Within r²SCAN, substitutional F on the C site in 4H-SiC (4H polytype, charge 0, Cs symmetry, local vibrational mode: the only one, mainly a stretch of Si-F, in a phonon gap) (remark: its lab check passed, but had no case like this) is found to have a mode frequency (harmonic) of 678 cm⁻¹ and a harmonic frequency with one ²⁸Si atom 1.65 Å from the defect's F replaced by ³⁰Si of 669 cm⁻¹.
The H interstitial adjacent to substitutional Ca on the Al site in alpha-Al2O3 (charge +2, C1 symmetry, local vibrational mode: the 2nd highest of 2, a bend or wag of H across its bond to O) was studied in PBEsol at r²SCAN's lattice, where its mode frequency (harmonic) equals 1241 cm⁻¹.
Within r²SCAN+rVV10, the band of the scissor of NH2 bonded to Al (2 modes per cell) at the reacting site after the step N-H* + Hf(NMe2)4 → N-Hf(NMe2)3* + HNMe2 on AlN(10-10), with one NH2 on each top Al and one H on each top N (0.9 nm² cell) (remark: noisy force constants; the product may have lower forms) is found to have a harmonic band position averaged over modes with intensities as weights of 1566 cm⁻¹ and a harmonic wavenumber after deuteration (H → D) of 1156 cm⁻¹.
The N interstitial adjacent to a Bi substitutional in Si (charge +2, Cs symmetry, local vibrational mode: the 2nd highest of 3) was studied in RPBE at r²SCAN's lattice, where its harmonic vibrational frequency (64-site supercell, single k-point) equals 825 cm⁻¹.
gaseous IrO2F⁻ (doublet, anion of: fluorodioxoiridium) was studied in ωB97X-D3(BJ), where its vibrational wavenumber in the harmonic approximation (mode 1 out of 6, lowest first) equals 176 cm⁻¹, its vibrational wavenumber in the harmonic approximation (mode 2 out of 6, lowest first) equals 217 cm⁻¹, its vibrational wavenumber in the harmonic approximation (mode 3 out of 6, lowest first) equals 272 cm⁻¹, its vibrational wavenumber in the harmonic approximation (mode 4 out of 6, lowest first) equals 581 cm⁻¹, its vibrational wavenumber in the harmonic approximation (mode 5 out of 6, lowest first) equals 895 cm⁻¹ and its vibrational wavenumber in the harmonic approximation (mode 6 out of 6, lowest first) equals 987 cm⁻¹.
Within PBEsol at r²SCAN's lattice, As on Ga's site next to C on As's site in zinc-blende GaAs in F-43m (charge -1, C3v symmetry, local vibrational mode: the 2nd highest of 2) (remark: the cell may be too small) is found to have a harmonic vibrational frequency (64-site supercell, single k-point) of 439 cm⁻¹.
Within rev-vdW-DF2, the band of the rock of CH3 bonded to C (mixed with the antisymmetric N-C stretch of CH3 bonded to N; the highest in wavenumber of 4 such; one mode per cell) at the reacting site after the step O-H* + Mo(NtBu)2(NMe2)2 → O-Mo(NtBu)2(NMe2)* + HNMe2 on (101) surface of α-cristobalite SiO2 with 4.9 Q³ silanols/nm² (lateral cell size 1.6 nm²) (remark: such values missed their lab check in r2SCAN+rVV10; the product may have lower forms) is found to have a harmonic normal-mode frequency of 1143 cm⁻¹.
Within r²SCAN, interstitial B in monoclinic HfO2 in P21/c (charge -1, C1 symmetry, local vibrational mode: the only one, mainly a stretch of O-B) (remark: its lab check passed, but had no case like this) is found to have a mode frequency (harmonic) of 1082 cm⁻¹, a harmonic wavenumber ν̃ after ¹¹B → ¹⁰B isotope substitution of the defect boron atom of 1115 cm⁻¹ and a harmonic wavenumber after ¹⁶O → ¹⁸O isotopic substitution of one oxygen atom 1.40 Å from the defect's boron of 1060 cm⁻¹.
The band of the O-H stretch of OH bonded to three In (3 modes per cell) on hydroxylated bixbyite-type In2O3(111) (3.4 bridging OH nm⁻²) (lateral cell size 1.8 nm²) was studied in rev-vdW-DF2 (remark: such values missed their lab check in r2SCAN+rVV10), where its harmonic band position averaged over modes with intensities as weights equals 3654 cm⁻¹.
Within PBEsol at r²SCAN's lattice, antisite Si on the N sublattice adjacent to substitutional Al on the Si site in beta-Si3N4 in P6_3/m, hexagonal (charge +4, Cs symmetry, local vibrational mode: the 2nd highest of 3, mostly of atoms other than the defect's Al, in a phonon gap) (remark: its lab check passed, but had no case like this) is found to have a mode frequency (harmonic) of 782 cm⁻¹.
The O interstitial adjacent to the H interstitial in Ge (at the measured lattice, charge +1, C2 symmetry, local vibrational mode: the highest of 5, mainly a stretch of O-H) was studied in r²SCAN, where its mode frequency (harmonic) equals 3498 cm⁻¹, its harmonic vibrational frequency (64-site supercell, single k-point) equals 3483 cm⁻¹, its harmonic frequency with the defect's H replaced by D equals 2547 cm⁻¹ and its harmonic wavenumber after ¹⁶O → ¹⁸O isotopic substitution of the defect's oxygen equals 3487 cm⁻¹.